HSE06 ΔSCF on r2SCAN geometries gives an O atom (neighbours In at 2.04 Å (which has 5 O), In at 2.15 Å (4 O), In at 2.18 Å (5 O); 3.32 Å from the defect) at an O vacancy holding one H (charge -1; as H on metal; the missing O was bonded to 3 In and 1 Zn; nearest metals In at 1.9 Å, In at 2.1 Å, In at 2.6 Å, Zn at 2.7 Å and In at 2.9 Å) in amorphous In-Zn-O with In:Zn = 2:1 (remark: not checked against measurements; a learned potential made the glass; it may ionize in a larger cell; metals trap two of the electrons, and in HSE06 such forms are almost never as stable as charge +1; without the cell's charged background, about 0.2 eV higher per unit of positive charge) an O 1s binding energy relative to the average for oxygen in the defect-free film of -0.59 eV.

DD-PBE0 on HSE06 geometries gives Hf on Al's site next to Zn on Al's site in wurtzite AlN in P63mc (charge -1, spin 1/2, about Cs symmetry, nucleus: Al with 4 N at 1.87 to 1.90 Å, 5.28 Å from the atom with the most spin) (remark: rough, as it's sensitive to the k-mesh; the isotropic part lacks core polarization) an a_iso(²⁷Al) of 20.2 MHz and an axial part b of the aluminum-27 hyperfine interaction (A∥ = A_iso + 2b) of 0.92 MHz.

PBEsol + non-self-consistent spin-orbit coupling on rescaled r2SCAN geometries predicts that a freestanding (112) thin film (t = 0.66 nm) of tetragonal niobium phosphide in I41md (6 atomic planes, asymmetric terminations, Nb-terminated upper surface with an ordered array of 3.4 H adatoms per nm², 300 K, current parallel to [11-1]) (remark: not checked against measurements) has a ballistic conductance per unit width for a Fermi level shift of -0.2 eV of 1.97 G₀/nm, a ballistic conductance per unit width for a Fermi level shift of -0.1 eV of 2.25 G₀/nm, a ballistic conductance per unit width for a Fermi level shift of +0.1 eV of 2.57 G₀/nm and a ballistic conductance per unit width for a Fermi level shift of +0.2 eV of 2.26 G₀/nm.

optB88-vdW//rev-vdW-DF2 gives the reaction Ir(hfac)(CO)2(g) + 3 CH3OH(g) → Ir(s) + 3/2 C2H2(g) + 7 CO(g) + 2 H2(g) + 6 HF(g) (hfac: hexafluoroacetylacetonate) (remark: this method missed its lab check, putting depositions too far uphill) an E_elec(products) − E_elec(reactants) of 8.01 eV, a reaction free energy at 200 °C with each gas at 1 bar of -2.05 eV, a reaction free energy at 300 °C with each gas at 1 bar of -3.88 eV and a reaction free energy at 400 °C with each gas at 1 bar of -5.72 eV.

ωB97M-V/SMD//B3LYP-D4 with no outer waters predicts that aqueous [Ru(C3H2O4)3]³⁻ (octahedral, doublet, ligand bound by 6 carboxyl O; ligand, in any protonation state: malonate) has a Ru partial atomic charge (IAO) of 1.31 e, a mean intrinsic atomic orbital charge per malonate ligand of -1.44 e and an integrated spin density on Ru of 0.91.

PBEsol on HSE06 geometries predicts that a phosphorus-on-indium antisite neighboring a phosphorus-on-indium antisite in indium phosphide (charge +1, spin 1/2, about C1 symmetry, nucleus: In with 4 P at 2.54 to 2.59 Å, 6.42 Å from the atom with the most spin) (remark: this charge is never the stable one; the isotropic part lacks core polarization) has a Fermi contact hyperfine parameter a of ¹¹⁵In of 200 MHz and a ¹¹⁵In anisotropic HF coupling A_aniso (A∥ = A_iso + 2A_aniso) of 7.93 MHz.

LAK ΔSCF on r2SCAN geometries gives a Ga atom (neighbours O at 1.85, 1.88, 1.96, 2.01 and 2.17 Å; nearest metal Ga at 3.03 Å; 1.77 Å from the defect) at an O vacancy (charge +2; the missing O was bonded to 3 Ga; nearest metals Ga at 1.8 Å, Ga at 2.5 Å, Ga at 2.5 Å, Ga at 2.5 Å and Ga at 3.1 Å) in amorphous Ga2O3 (remark: not checked against measurements; a learned potential made the glass; includes a lasting rearrangement of the glass; without the cell's charged background, about 0.2 eV higher per unit of positive charge) a Ga 2p binding energy relative to the average for gallium in the defect-free film of 0.76 eV.

DFT-HSE06 gives substitutional magnesium on the aluminum site neighboring substitutional nitrogen on the oxygen site in corundum (alumina) (charge -1, spin 1/2, about C1 symmetry, nucleus: N with 3 Al at 1.86 to 1.96 Å and 1 Mg at 2.18 Å, part of the defect and with the most spin) an isotropic hyperfine parameter A_iso of ¹⁴N of 19.3 MHz, a ¹⁴N anisotropic hyperfine constant b (A∥ = a + 2b) of 39.0 MHz, a CQ(¹⁴N) of 6.28 MHz, an asymmetry parameter η of 0.15, a Voronoi atomic spin population ρ of 0.840 electrons and a Ns↑ − Ns↓ in the atom's PAW sphere of 0.018 electrons.

DFT-PBEsol gives the band of the O-H stretch of weakly hydrogen-bonded OH bonded to Si (the lower in wavenumber of 2 such; one mode per cell) at the reacting site before the step O-Hf(C5H5)2Cl* + H2O → O-Hf(C5H5)2(OH)* + HCl (earlier: HfCp2Cl2 binds at O-H and loses Cl as HCl) on α-cristobalite SiO2(101) with a single-silanol density of 4.9 nm⁻² (cell area 1.6 nm²) a mean bond distance of the stretching bonds of 0.982 Å.

r2SCAN+rVV10//rev-vdW-DF2 gives conversion of surface-bound cyclo[C(CHCH3)CHCHCHCH] to cyclo[C(CHCH2)CHCHCHCH] by O adatoms, with OH* as co-product, on Rh(100) (remark: not checked against measurements) a ΔE_rxn (species adsorbed separately) of -0.39 eV.

DD-PBE0 on HSE06 geometries gives substitutional sodium on the strontium site neighboring substitutional scandium on the titanium site in antiferrodistortive strontium titanate (charge -1, spin 1/2, about C1 symmetry, nucleus: Sc with 6 O at 2.03 to 2.09 Å, part of the defect, 4.32 Å from the atom with the most spin) (remark: not checked against measurements; this charge is never the stable one; some of the distortion may be the host's own) a scandium-45 quadrupole coupling constant (QCC) of 5.54 MHz.

r2SCAN+rVV10 predicts that the band of the skeletal bend at N bonded to two C and two Mo (mixed with the antisymmetric Mo-N stretch of N bonded to two C and two Mo; the lower in wavenumber of 2 such; one mode per cell) at the reacting site after the step SiMe3(NMe2) → SiMe3* + NMe2* on bare Mo(110) (1.1 nm² cell) (remark: such values missed their lab check in r2SCAN+rVV10; the product may have lower forms) has a harmonic frequency of 386 cm-1 and an ω_harm (D in place of H) of 347 cm-1.

B2GP-PLYP-D3(BJ)//ωB97X-D3(BJ) predicts that the gas-phase dissociation Ni(OH)(iPr-amd) → Ni(OH) + iPr-amd (iPr-amd: N,N'-diisopropylacetamidinato) (remark: not checked against measurements; spin-contaminated; an electronic state is unsure) has a BDE at 0 K of 4.31 eV.

RPBE on r2SCAN geometries predicts that vacancy-mediated migration of germanium in cubic niobium carbide in Fm-3m (substituting for Nb, as a complex with a vacant Nb site) (remark: not checked against measurements; the ideal crystal is unstable in this method) has a solute–vacancy binding energy (positive = attractive) of -0.04 eV.

PBEsol on HSE06 geometries predicts that Li on Ga's site next to interstitial Li in wurtzite GaN in P63mc (charge +1, spin 1, about Cs symmetry, nucleus: Ga with 4 N at 1.93 to 1.94 Å, 1.94 Å from the atom with the most spin) (remark: the isotropic part lacks core polarization) has an isotropic hyperfine parameter a(⁶⁹Ga) of -33.2 MHz and a ⁶⁹Ga anisotropic hyperfine parameter b (A∥ = a + 2b) of 0.83 MHz.

DFT-HSE06 predicts that interstitial Br in ZrSiO4 in I41/amd (in the lowest form on its migration path) (remark: a rival form or path lies close; not checked against measurements) has a lowest principal value of the force dipole tensor at defect charge q = +1, Fermi level at the top of the valence band (positive when it dilates the crystal) of 9.6 eV, an intermediate principal component of the defect elastic dipole in charge state +1, Fermi energy at the valence-band maximum, positive for a defect that expands the host of 25.6 eV and a P_max(q = +1, EF = E_VBM), largest eigenvalue of the elastic dipole tensor (positive = expansion) of 26.9 eV.

DFT-PBEsol gives substitutional Hf on the W site at the 1/2⟨111⟩ edge dislocation in cubic tungsten in Im-3m (b = 1/2⟨111⟩, line direction ⟨112⟩, slip plane (110), defect spacing of 7.7 Å along the line) a shortest interatomic distance to Hf in the bulk crystal of 2.77 Å and a Lowdin charge of Hf, bulk of -0.13 e.

r2SCAN+rVV10 predicts that the ligand transfer F* + Hacac → acac* + HF, which hands acac to a top Al atom (originally bonded to 5 F) on a-AlF3 (1.39 nm² surface cell) (remark: this method missed its lab check on barriers; a higher saddle may lie on the way; a lower path may exist; one site of one small amorphous model; the barrier may be largely the molecule's release from another site; the product has a lower form) has an Ea,overall (largest rise from any state to a later one, incl. desorption) of 2.98 eV.

DFT-r2SCAN predicts that W substituting for Ru at the Σ7 (321)[-111] symmetric tilt grain boundary in CsCl-type RuAl (solute on the most highly compressed Ru site, 1.00 nm² of boundary per solute atom) (remark: not checked against measurements) has an E_seg vs. substitutional solute in bulk RuAl (E_seg < 0: segregation favored) of -0.33 eV.

G0W0@ωB97X-D3(BJ)//ωB97X-D3(BJ) gives gaseous InH3(NH3) (name: amminetrihydridoindium) a binding energy of occupied level 1 counted down from the HOMO, degenerate levels counted once of 9.8 eV.

r2SCAN+rVV10 predicts that SiH2(NEt2)2 adsorbed on a free monolayer of WSe2 (coverage 0.66 per nm², intact) has a sum of the net atomic Bader charges over the adsorbate of -0.02 e and a vacuum level shift upon adsorption of -0.15 eV.

DLPNO-CCSD(T)/CBS//B3LYP-D4 plus ωB97M-V/SMD solvation gives the silicon nitride wet-etch step in which aqueous HF with HCl breaks the Si-N bond of the model cluster Si(NH2)(OH)2-NH2 (microsolvated by 3 additional H2O, c(preassociated etchant) = 1 mol/L, associative path) (remark: this method missed its lab check) a G_rel of the 3rd intermediate (adduct, T = 25 °C, zero at isolated reactants) of -126.4 kJ mol⁻¹, a Gibbs free energy of the fourth transition state (Si-N bond cleavage) relative to the separated reactants at 25 °C of -83.6 kJ mol⁻¹ and a G(product complex) − G(separated reactants) at 25 °C of -164.4 kJ mol⁻¹.

r2SCAN + harmonic transition-state theory gives a threefold-coordinated Si with two O and one Si neighbours and an unpaired dangling bond, near the SiO2/Si(111) interface (1.4 Å into the amorphous SiO2 from interface 1, total charge 0, reaction: Si-H + HF → Si-F + H2) (remark: one path at one site in one model; only H's modes are counted; no tunnelling; not checked against measurements) a forward kinetic isotope effect, kH/kD, at 125 °C of 3.2 and a forward kinetic isotope effect, kH/kD, at 400 °C of 2.2.

rev-vdW-DF2//r2SCAN+rVV10 predicts that the etch step CF4(g) → CF3 (on 1 O and 1 Zr) + F (on 2 Zr) (CF4 breaking its C-F bond) on clean (001) face of ZrO2 in the monoclinic phase (1.07 nm² surface cell) (remark: not checked against measurements; the surface is metastable, as it has a lower form) has an energy change on adsorption of the intact reactant (negative if bound) of -0.23 eV and a ΔE (separated reactants → product) of -2.83 eV.

RPBE//r2SCAN+rVV10 predicts that the ligand transfer F* + AlH(CH3)2 → H* + AlF(CH3)2, which hands H to a top Hf atom (originally bonded to 6 F) on HfF4(100) (1.52 nm² cell) (remark: r2SCAN+rVV10 missed its lab check on barriers; a higher saddle may lie on the way; a lower path may exist) has an Ea from the adsorbed state of 0.51 eV, a transition state energy with respect to the separated reactants of -0.16 eV, a barrier for the reverse step, starting from the adsorbed products of 0.21 eV and an Ea,overall (largest rise from any state to a later one, incl. desorption) of 1.14 eV.

HSE06 ΔSCF on r2SCAN+rVV10 geometries gives a surface Hf atom (bonded to 6 O, and to F of the adsorbate; 3.8 Å below the adsorbate-free surface's top heavy atom; one of 2 alike) beside reacted NF3 (split into NO (with O from the slab, with no bond to the surface) and 3 × F (on Hf)) on amorphous HfO2 with 6.7 F atoms/nm² (areal coverage of 0.84 per square nanometer) (remark: its lab check passed, but had no case like this; one small patch, and a learned potential made the glass; the surface is metastable, as it has a lower form; its calibration, in a metal, may not carry over; other products may be lower; less sure for a transition metal in a compound) a Hf 4f7/2 binding energy (referenced to the vacuum level of the adsorbate-free surface, calibrated to one measured line) of 22.49 eV.

r2SCAN on HSE06 geometries predicts that substitutional phosphorus on the silicon site neighboring an oxygen vacancy defect in hafnon (hafnium silicate) (charge 0, spin 1/2, about Cs symmetry, nucleus: O with 1 P at 1.64 Å and 2 Hf at 2.14 to 2.24 Å, 4.3 Å from the atom with the most spin, mean of 2 alike) (remark: this charge is never the stable one) has a ¹⁷O quadrupole coupling constant of -4.64 MHz and a Voronoi atomic spin population ρ of 0.032 electrons.

PBEsol + Kubo-Greenwood gives amorphous Ti36W24N40 (a-Ti36W24N40) (melt-and-quench structure, atoms held fixed) (remark: the same calculation in r2SCAN missed its lab check on glasses; its elements have begun to separate, so it may depend on the cell's size; a learned potential made the glass) a residual resistivity ρ0 of 216 μΩ·cm.

r2SCAN+rVV10 gives the reaction Zr* + 4 F* + SiCl4(g) → Zr vacancy + ZrF3Cl(g) + SiFCl3(g) at a top Zr atom (originally bonded to 6 F; already out on the surface, 6.4 Å from its lattice site) on surface-fluorinated monoclinic ZrO2(-111) (F coverage: 18.0 atoms/nm²) (restructured surface, 1.33 nm² supercell) (remark: this method missed its lab check on which materials etch; the surface has many rebuilt forms, and lower ones may exist; the surface is metastable, as it has a lower form) a net reaction energy per atom removed of 2.18 eV.

HSE06-D3(BJ)//r2SCAN+rVV10 gives the reaction Y* + 3 F* + 2 SiCl4(g) → YFCl2(g) + 2 SiFCl3(g) at the added Y atom (originally bonded to 6 F) on YF3(010) slab with one more YF3 unit (1.66 nm² surface cell) (remark: r2SCAN+rVV10 missed its lab check on which materials etch) a net reaction energy per atom removed of 2.39 eV.

DFT-r2SCAN gives an O atom (bonded to 2 In and 1 Zn; 2.40 Å from the defect) at an O vacancy holding one H (charge -1; as H on metal; the missing O was bonded to 2 In and 2 Zn; nearest metals Zn at 1.7 Å, In at 1.9 Å, Zn at 2.2 Å, In at 2.4 Å and Zn at 3.3 Å) in amorphous In-Ga-Zn oxide (In:Ga:Zn = 3:1:1) (remark: not checked against measurements; a learned potential made the glass; it may ionize in a larger cell; metals trap two of the electrons, and in HSE06 such forms are almost never as stable as charge +1; without the cell's charged background, about 0.2 eV higher per unit of positive charge; with the core hole its sign may differ) an initial-state O 1s core-level binding energy shift relative to the O average in the defect-free film of -0.05 eV and an initial-state oxygen 1s core-electron binding energy minus that of the same atom without the defect of 0.03 eV.

ωB97M-V/SMD//B3LYP-D4 with no outer waters gives aqueous [Zr(C2H4NO2)2(OH)3]⁻ (pentagonal bipyramidal, singlet, ligand bound by 2 amine N and 2 carboxyl O; ligand, in any protonation state: glycinate) a lowest Wiberg bond index (WBI) among the Zr–carboxyl O bonds of 0.38, a largest Wiberg bond index between Zr and a carboxyl O of the ligand of 0.41, a WBI(Zr–N_amine) of 0.33, a minimum Zr–OH Wiberg bond order of 0.73 and a largest Zr–O(hydroxo) Wiberg bond index of 0.75.